DFT results

formula & symmetry & case & functional & electronic DOS in a window of about ±0.4 eV centered on the Fermi energy [states/eV per atom] \\
\hline
Ir$_{2}$Yb & Fd-3m & neutral interstitial N atom (N$_{\mathrm{i}}$), supercell of 24 atoms & DFT-HSE06 & 0.433 \\